Simulation summary

A Si atom (bonded to 4 O at 1.58 to 1.83 Å; 0.0 Å from the defect's centre; 1.0 Å into the amorphous SiO2 from the interface) at a Si dangling bond (backed by three O) (charge +1; 1.0 Å into the amorphous SiO2 from the interface) in a stack of SiO2 on Si(111) (model 2) was studied in HSE06 (remark: one small model of the interface), where its IAO partial charge on Si in the ground state equals 1.82 e.